crystal	case	functional	remark	backward reaction barrier [eV]
Si(111) with one H on each top Si atom	etch step (*Si)3SiCl + Cl2(g) → (*Si)2SiCl2 + *SiCl (Cl2 breaking the Si-Si back bond), 1.15 nm² surface cell	r2SCAN+rVV10	this method missed its lab check on barriers; a ligand bridges two atoms, which the equation doesn't show; a lower path may exist; other bonds change too	1.06